Calculated properties

According to MACE-MPA-0+D3(BJ) (machine-learned potential), YAlB2O6 [#148] (remark: without LO-TO splitting) has a highest zone-center phonon of 1211 cm-1.
According to r2SCAN meta-GGA, NaIn2Br3 [#71] (ordered Immm structure) has a volume of 33.0 Å³/atom.
According to DFT (PBEsol), ScMnRuGe2 [#119] (in the unit cell of YMnRuGe2) has a mean distance to the nearest neighbour of 2.567 Å and a mean distance from the Sc site to its 16 nearest neighbours of 3.195 Å.
According to r2SCAN meta-GGA, Ra2Sr2SiGe [P-4m2] has an elastic constant C33 of 53.50 GPa, an elastic constant C44 of 6.79 GPa, a Poisson's ratio (Hill average) of 0.297, a longitudinal speed of sound in a polycrystal of 2.869 km/s, a transverse speed of sound in a polycrystal of 1.541 km/s and an elastic Debye temperature of 146.8 K.
According to HSE06 hybrid DFT, Hf2CrMn [#225] (uniaxial [111] strain of -2%) has a density of states within about 0.2 eV of the Fermi level of 0.286 states/eV per atom, a spin polarisation near the Fermi level of -65.58 % and a largest spin moment on one atom of 3.196 μB.
According to PET-OMat-S (machine-learned potential), ordered Zr0.5Ti0.5FeIrGa [#23] has a volume of 14.3 Å³/atom.
At the DFT (PBEsol) level, AgNaIn2Te4 [I-42m] shows a volume of 35.1 Å³/atom.
At the DFT-LDA level, ordered In0.5Al0.5Sb [#160] (-1% biaxial strain parallel to (0001)) (remark: doubtful: the gap is so narrow that the bands may be inverted) shows an electron effective mass of 0.02 m_e.
At the PBEsol+D3(BJ) level, CuSi [#194] shows a volume of 16.1 Å³/atom.
At the r2SCAN+rVV10 level, WTa3Te8 [P-6m2] (at 8 GPa) shows a change in volume of -13.30 %.
According to DFT (PBEsol), MgCd2Sc6In3 [#12] has an elastic Debye temperature of 296.3 K.
According to r2SCAN meta-GGA, Sc2MnCuSi4 [#38] (+2.4% biaxial strain parallel to (001)) has a longest distance from Si to its first shell of neighbours of 3.076 Å and a strain normal to the (001) plane of -1.234 %.
At the r2SCAN meta-GGA level, CdPt5Pd2 [#139] shows a density of 17.37 g/cm³, a mean distance to the nearest neighbour of 2.763 Å, a lattice constant a of 3.957 Å, a lattice constant c of 15.88 Å and a mean distance from the Cd site to its 12 nearest neighbours of 2.815 Å.
At the PET-OMAD-S (machine-learned potential) level, Ti2Co3Ir [R-3m] (+1.12% shear strain between [11-20] and [0001]) shows an energy relative to the unstrained cell of 0.600 meV/atom and a shear stress of 1.342 GPa.
At the r2SCAN meta-GGA level, LiNbO3-type ZnGeO3 [#161] (-0.8% biaxial strain parallel to (11-20)) shows a volume of 9.4 Å³/atom.
According to r2SCAN meta-GGA, Sn2Hg2ZnSe5 [#119] has a volume of 31.2 Å³/atom.
At the PET-OMat-S+D3(BJ) (machine-learned potential) level, InGa6As7 [#160] shows a formation energy of -0.26 eV/atom.
At the HSE06+D3(BJ) level, C4H12F2CuN20 [#104] (remark: without LO-TO splitting) shows a highest zone-center phonon of 3601 cm-1.
According to PET-OMat-S (machine-learned potential), La2CoIn8 [#123] has a lowest optical phonon at the zone centre (negative if imaginary) of 43.68 cm⁻¹.
According to HSEsol, Pb5Sn3 [#123] has a calculated band gap of 0.00 eV.
At the MACE-MPA-0 (machine-learned potential) level, HfTa4C4P [#139] (remark: without LO-TO splitting) shows a highest zone-center phonon of 621 cm-1.
According to DFT (PBEsol), Mg2AgGaTe3Se [Cc] has a hole mass (harmonic mean over directions) of 0.216 m_e and an energy relative to the Cm order with 67% unlike pairs of 13.59 meV/atom.
According to PET-OMat-S (machine-learned potential), CsCl3 [#166] has an elastic constant C11 of 9.81 GPa, an elastic constant C12 of 6.80 GPa, an elastic constant C13 of 4.79 GPa, an elastic constant C33 of 13.09 GPa and an elastic constant C44 of 0.22 GPa.
According to r2SCAN+D3(BJ), HfV2SSe5 [#156] has a density of 6.114 g/cm³, a mean distance to the nearest neighbour of 2.525 Å, a lattice constant a of 3.524 Å, a lattice constant c of 17.86 Å and a mean distance from the V site to its 6 nearest neighbours of 2.492 Å.